According to r²SCAN, the Σ7 (321)[-111] symmetric tilt grain boundary in bcc W (pulled along its normal at 0 K with the lateral lattice held, 60-site bicrystal 5.5 Å across at its narrowest with boundaries 13 Å apart, 450 eV cutoff, strain counted from the clean bicrystal's length) (remark: not fully relaxed) has a radius of the largest cavity at a strain of 12%, from its centre to the nearest nucleus of 2.7 Å and a largest lateral slip between neighbouring atoms (at 12% strain) of 1.4 Å.
At the r²SCAN level, the bcc Mo Σ9(114)[11̄0] symmetric tilt grain boundary containing interstitial O (one O atom per 0.21 nm² of boundary, pulled along its normal at 0 K with the lateral lattice held, 36-site bicrystal 4.5 Å across at its narrowest with boundaries 14 Å apart, strain counted from the clean bicrystal's length) (remark: not fully relaxed) shows a radius of the largest cavity at a strain of 15%, from its centre to the nearest nucleus of 2.8 Å and a largest lateral slip between neighbouring atoms (at 15% strain) of 2.0 Å.